Task: estimate the r2SCAN+rVV10 result for monoclinic Al2Ag2Te3S (C2, No. 5).
Answer: average on-site harmonic force constant for silver 48 N/m, average on-site harmonic force constant for aluminum 150 N/m, average on-site harmonic force constant for tellurium 124 N/m and average on-site harmonic force constant for sulfur 139 N/m

Q: What does r2SCAN+rVV10 give for C10H8O6Zn (C2/c)?
A: The average on-site harmonic force constant for zinc is 172 N/m, the average on-site harmonic force constant for hydrogen is 231 N/m, the average on-site harmonic force constant for carbon is 800 N/m and the average on-site harmonic force constant for oxygen is 444 N/m.

Q: What does r2SCAN+rVV10 give for In4GeSb2Te (I-42m)?
A: The average on-site harmonic force constant for indium is 109 N/m, the average on-site harmonic force constant for germanium is 150 N/m, the average on-site harmonic force constant for antimony is 132 N/m and the average on-site harmonic force constant for tellurium is 87 N/m.

Q: What does r²SCAN give for BaPdWO6 (P312)?
A: The average on-site harmonic force constant for barium is 79 N/m, the average on-site harmonic force constant for palladium is 568 N/m, the average on-site harmonic force constant for tungsten is 533 N/m and the average on-site harmonic force constant for oxygen is 219 N/m.

Task: estimate the r²SCAN result for laurionite-type lead hydroxide iodide.
Answer: average on-site harmonic force constant for lead 79 N/m, average on-site harmonic force constant for oxygen 334 N/m, average on-site harmonic force constant for hydrogen 274 N/m and average on-site harmonic force constant for iodine 32 N/m

Task: estimate the r²SCAN result for tetragonal Sn2PtFeNb2 (I-42d, No. 122).
Answer: average on-site harmonic force constant for niobium 205 N/m, average on-site harmonic force constant for iron 202 N/m, average on-site harmonic force constant for platinum 237 N/m and average on-site harmonic force constant for tin 197 N/m

Task: estimate the r2SCAN+U result for trigonal Sn2CoBa3O9 (P-3m1, No. 164).
Answer: average on-site harmonic force constant for barium 114 N/m, average on-site harmonic force constant for cobalt 192 N/m, average on-site harmonic force constant for tin 377 N/m and average on-site harmonic force constant for oxygen 146 N/m

Q: What does r2SCAN+U give for InCrO3 (Pnma)?
A: The average on-site harmonic force constant for indium is 231 N/m, the average on-site harmonic force constant for chromium is 373 N/m and the average on-site harmonic force constant for oxygen is 215 N/m.

Q: What does r²SCAN give for α-zirconium tungstate?
A: The average on-site harmonic force constant for zirconium is 329 N/m, the average on-site harmonic force constant for tungsten is 1037 N/m and the average on-site harmonic force constant for oxygen is 281 N/m.

Task: estimate the r²SCAN result for half-Heusler SnAuMn.
Answer: average on-site harmonic force constant for manganese 74 N/m, average on-site harmonic force constant for gold 132 N/m and average on-site harmonic force constant for tin 121 N/m

Task: estimate the r²SCAN result for SrCaN2 (C2/m).
Answer: average on-site harmonic force constant for strontium 102 N/m, average on-site harmonic force constant for calcium 128 N/m and average on-site harmonic force constant for nitrogen 226 N/m

Task: estimate the r2SCAN+rVV10 result for ScH2Br (R-3m).
Answer: average on-site harmonic force constant for scandium 172 N/m, average on-site harmonic force constant for hydrogen 66 N/m and average on-site harmonic force constant for bromine 99 N/m

Q: What does r²SCAN give for Sr5Ta4O15 (P-3c1)?
A: The average on-site harmonic force constant for strontium is 111 N/m, the average on-site harmonic force constant for tantalum is 563 N/m and the average on-site harmonic force constant for oxygen is 211 N/m.

Task: estimate the r2SCAN+rVV10 result for monoclinic TeSe5 (C2, No. 5).
Answer: average on-site harmonic force constant for tellurium 91 N/m and average on-site harmonic force constant for selenium 98 N/m

Task: estimate the r2SCAN+rVV10 result for Ag3CuIn4Te8 (P-4).
Answer: average on-site harmonic force constant for silver 54 N/m, average on-site harmonic force constant for copper 58 N/m, average on-site harmonic force constant for indium 112 N/m and average on-site harmonic force constant for tellurium 111 N/m

Task: estimate the r2SCAN+rVV10 result for tetragonal ordered CaSe0.75S0.25 (P4/mmm, No. 123).
Answer: average on-site harmonic force constant for calcium 83 N/m, average on-site harmonic force constant for selenium 93 N/m and average on-site harmonic force constant for sulfur 78 N/m

Task: estimate the r²SCAN result for Be2TeSe (P-4m2).
Answer: average on-site harmonic force constant for beryllium 112 N/m, average on-site harmonic force constant for tellurium 165 N/m and average on-site harmonic force constant for selenium 144 N/m

Task: estimate the r²SCAN result for tetragonal SnMnAg2S4 (I-42m, No. 121).
Answer: average on-site harmonic force constant for silver 45 N/m, average on-site harmonic force constant for manganese 100 N/m, average on-site harmonic force constant for tin 212 N/m and average on-site harmonic force constant for sulfur 123 N/m

Q: What does r2SCAN+U give for CrPO4 (Imma)?
A: The average on-site harmonic force constant for chromium is 380 N/m, the average on-site harmonic force constant for phosphorus is 986 N/m and the average on-site harmonic force constant for oxygen is 367 N/m.

Task: estimate the r²SCAN result for cubic FeSi64 (P-43m, No. 215).
Answer: average on-site harmonic force constant for iron 84 N/m and average on-site harmonic force constant for silicon 217 N/m

Task: estimate the r2SCAN+rVV10 result for orthorhombic TaSr3As3O (Pnma, No. 62).
Answer: average on-site harmonic force constant for strontium 80 N/m, average on-site harmonic force constant for tantalum 423 N/m, average on-site harmonic force constant for arsenic 125 N/m and average on-site harmonic force constant for oxygen 201 N/m

Q: What does r²SCAN give for dilithium tungstate-IV (C2/c, No. 15)?
A: The average on-site harmonic force constant for lithium is 56 N/m, the average on-site harmonic force constant for tungsten is 796 N/m and the average on-site harmonic force constant for oxygen is 260 N/m.

Task: estimate the r2SCAN+U result for orthorhombic GaInMnO4 (Imma, No. 74).
Answer: average on-site harmonic force constant for manganese 149 N/m, average on-site harmonic force constant for indium 285 N/m, average on-site harmonic force constant for gallium 292 N/m and average on-site harmonic force constant for oxygen 191 N/m

Q: What does r2SCAN+U give for triclinic WVO4 (P-1, No. 2)?
A: The average on-site harmonic force constant for vanadium is 279 N/m, the average on-site harmonic force constant for tungsten is 534 N/m and the average on-site harmonic force constant for oxygen is 227 N/m.

Task: estimate the r²SCAN result for tetragonal Nb3Ba4O10 (I4/mmm, No. 139).
Answer: average on-site harmonic force constant for barium 99 N/m, average on-site harmonic force constant for niobium 369 N/m and average on-site harmonic force constant for oxygen 152 N/m

Q: What does r²SCAN give for trigonal TiSr3Ge2O9 (P-3m1, No. 164)?
A: The average on-site harmonic force constant for strontium is 124 N/m, the average on-site harmonic force constant for titanium is 347 N/m, the average on-site harmonic force constant for germanium is 378 N/m and the average on-site harmonic force constant for oxygen is 195 N/m.

Task: estimate the r²SCAN result for half-Heusler BiNiDy.
Answer: average on-site harmonic force constant for dysprosium 132 N/m, average on-site harmonic force constant for nickel 84 N/m and average on-site harmonic force constant for bismuth 138 N/m

Task: estimate the r²SCAN result for trigonal AgLaCaF6 (P3, No. 143).
Answer: average on-site harmonic force constant for silver 60 N/m, average on-site harmonic force constant for calcium 111 N/m, average on-site harmonic force constant for lanthanum 243 N/m and average on-site harmonic force constant for fluorine 81 N/m

Q: What does r2SCAN+rVV10 give for rhombohedral GaCdSbSe (R3m, No. 160)?
A: The average on-site harmonic force constant for cadmium is 82 N/m, the average on-site harmonic force constant for gallium is 135 N/m, the average on-site harmonic force constant for antimony is 152 N/m and the average on-site harmonic force constant for selenium is 119 N/m.

Task: estimate the r²SCAN result for monoclinic Ca2MgWO6 (calcium magnesium tungstate) (P2_1/c, No. 14).
Answer: average on-site harmonic force constant for calcium 123 N/m, average on-site harmonic force constant for magnesium 172 N/m, average on-site harmonic force constant for tungsten 653 N/m and average on-site harmonic force constant for oxygen 218 N/m

Q: What does r²SCAN give for Th2O(PO4)2 (Cmce)?
A: The average on-site harmonic force constant for thorium is 329 N/m, the average on-site harmonic force constant for phosphorus is 1004 N/m and the average on-site harmonic force constant for oxygen is 303 N/m.

Task: estimate the r2SCAN+U result for Ag3CrF6 (R-3c).
Answer: average on-site harmonic force constant for silver 54 N/m, average on-site harmonic force constant for chromium 438 N/m and average on-site harmonic force constant for fluorine 101 N/m